Simulation summary

Q: What does ωB97X-D3(BJ) give for the gas-phase silylation W((CH3)3CN)2(N(CH3)2)2 + SiH4 → W((CH3)3CN)2(N(CH3)2)(SiH3) + HN(CH3)2?
A: The S(products) − S(reactants) at 298 K and 1 bar is 30.4 J/(mol K) and the ΔZPE of reaction is 12.5 kJ/mol.

Q: What does ωB97X-D3(BJ) give for the vapor-phase oxidative addition (OA) step IrCl(CO)₃ + CH₄ → IrH(CH₃)Cl(CO)₃?
A: The S(products) − S(reactants) at 298 K and 1 bar is -137.9 J/(mol K) and the ΔZPE of reaction is 4.0 kJ/mol.

Task: estimate the ωB97X-D3(BJ) result for the vapor-phase oxidative addition (OA) step RhCl₃ + Si₂H₆ → Rh(SiH₃)₂Cl₃ (remark: a ground state's spin is unsure; a species has a lower, rearranged form; an atom bridges the metal and another atom in the product; a species is a high-lying triplet, not what would really form).
Answer: S(products) − S(reactants) at 298 K and 1 bar -152.2 J/(mol K) and ΔZPE of reaction 9.8 kJ/mol

Q: What does ωB97X-D3(BJ) give for RuF₅ + Si₂Cl₆ → Ru(SiCl₃)F₄ + SiCl₃F (silylation, gas phase) (remark: a species has a lower, rearranged form)?
A: The S(products) − S(reactants) at 298 K and 1 bar is 7.7 J/(mol K) and the ΔZPE of reaction is 0.9 kJ/mol.

Task: estimate the ωB97X-D3(BJ) (ωB97X-V for some structures) result for the vapor-phase oxidative addition (OA) step Ru(C₆H₆) + HF → RuH(C₆H₆)F.
Answer: S(products) − S(reactants) at 298 K and 1 bar -136.5 J/(mol K) and ΔZPE of reaction 6.8 kJ/mol

Task: estimate the ωB97X-D3(BJ) result for the metathesis reaction TiH₃Cl + SiH₄ → TiH₄ + SiH₃Cl in the gas phase.
Answer: S(products) − S(reactants) at 298 K and 1 bar -1.3 J/(mol K) and ΔZPE of reaction -3.5 kJ/mol

Task: estimate the ωB97X-D3(BJ) result for the gas-phase protolysis MoOCl4 + CH3SH → MoO(CH3S)Cl3 + HCl.
Answer: S(products) − S(reactants) at 298 K and 1 bar -15.9 J/(mol K) and ΔZPE of reaction -3.7 kJ/mol

Task: estimate the ωB97X-D3(BJ) result for the abstraction reaction SiBr₄ + GeH₃ → SiBr₃ + GeH₃Br in the gas phase.
Answer: S(products) − S(reactants) at 298 K and 1 bar 24.3 J/(mol K) and ΔZPE of reaction 6.8 kJ/mol

Task: estimate the ωB97X-D3(BJ) result for the gas-phase protolysis SiH(N(CH3)2)(NH2)2 + NH3 → Si(N(CH3)2)(NH2)3 + H2.
Answer: S(products) − S(reactants) at 298 K and 1 bar -43.3 J/(mol K) and ΔZPE of reaction -15.1 kJ/mol

Task: estimate the ωB97X-D3(BJ) result for the abstraction reaction CoH(PF₃)₄ + Cl → Co(PF₃)₄ + HCl in the gas phase.
Answer: S(products) − S(reactants) at 298 K and 1 bar 44.1 J/(mol K) and ΔZPE of reaction -6.2 kJ/mol

Task: estimate the ωB97X-D3(BJ) result for the gas-phase abstraction Al(CH3CH(CH3)O)(CH3)2 + Br → Al(CH3C(CH3)O)(CH3)2 + HBr.
Answer: S(products) − S(reactants) at 298 K and 1 bar 29.6 J/(mol K) and ΔZPE of reaction -20.6 kJ/mol

Q: What does ωB97X-D3(BJ) give for the gas-phase abstraction Ti(CH3)2Cp2 + Cl → Ti(CH2)(CH3)Cp2 + HCl?
A: The S(products) − S(reactants) at 298 K and 1 bar is 29.7 J/(mol K) and the ΔZPE of reaction is -16.1 kJ/mol.

Task: estimate the ωB97X-D3(BJ) result for the vapor-phase protolysis MoOF₄ + CH₃CH(CH₃)OH -> MoO(CH₃CH(CH₃)O)F₃ + HF.
Answer: S(products) − S(reactants) at 298 K and 1 bar -27.4 J/(mol K) and ΔZPE of reaction -5.9 kJ/mol

Q: What does ωB97X-D3(BJ) give for the gas-phase abstraction Co(EtCp)2 + OH → Co(cyclo[C(CH2CH2)CHCHCHCH])(EtCp) + H2O (remark: a species has a lower, rearranged form)?
A: The S(products) − S(reactants) at 298 K and 1 bar is 18.2 J/(mol K) and the ΔZPE of reaction is -6.7 kJ/mol.

Task: estimate the ωB97X-D3(BJ) result for the metathesis reaction RhCl(CO)₂ + BBr₃ → RhBr(CO)₂ + BBr₂Cl in the gas phase.
Answer: S(products) − S(reactants) at 298 K and 1 bar 7.6 J/(mol K) and ΔZPE of reaction 0.6 kJ/mol

Q: What does ωB97X-D3(BJ) give for the gas-phase protolysis ScCp2Cl + CH3OH → Sc(CH3O)Cp2 + HCl?
A: The S(products) − S(reactants) at 298 K and 1 bar is -22.1 J/(mol K) and the ΔZPE of reaction is -13.0 kJ/mol.

Q: What does ωB97X-D3(BJ) give for the gas-phase ligand exchange SiH2I2 + Si(CH3)3(N(CH3)2) → SiH2IN(CH3)2 + SiI(CH3)3?
A: The S(products) − S(reactants) at 298 K and 1 bar is -5.0 J/(mol K) and the ΔZPE of reaction is 2.6 kJ/mol.

Task: estimate the ωB97X-D3(BJ) result for the gas-phase ligand exchange Al(C2H5)2(CH3) + Al(CH3)3 → Al(C2H5)(CH3)2 + Al(C2H5)(CH3)2.
Answer: S(products) − S(reactants) at 298 K and 1 bar 14.2 J/(mol K) and ΔZPE of reaction 0.2 kJ/mol

Q: What does ωB97X-D3(BJ) give for the gas-phase reaction Ru(EtCp)(dmpd) + Si(NH2)4 → Ru(dmpd)(NH2) + Si(NH2)3(cyclo[C(CH2CH3)CHCHCHCH]) (second reactant: a molecular model of an amino group; surface modeled: silicon nitride; dmpd: 2,4-dimethylpentadienyl)?
A: The S(products) − S(reactants) at 298 K and 1 bar is 55.9 J/(mol K) and the ΔZPE of reaction is -7.7 kJ/mol.

Q: What does ωB97X-D3(BJ) give for ligand exchange between IrCl(CO)₃ and SiH₃N(CH₃)₂ to give Ir(N(CH₃)₂)(CO)₃ and SiH₃Cl in the gas phase?
A: The S(products) − S(reactants) at 298 K and 1 bar is -21.6 J/(mol K) and the ΔZPE of reaction is 0.5 kJ/mol.

Task: estimate the ωB97X-D3(BJ) result for the gas-phase ligand exchange Mo((CH3)3CN)2(N(CH3)2)2 + SiH2Cl2 → MoH((CH3)3CN)2(N(CH3)2) + SiHCl2N(CH3)2.
Answer: S(products) − S(reactants) at 298 K and 1 bar 11.0 J/(mol K) and ΔZPE of reaction 2.6 kJ/mol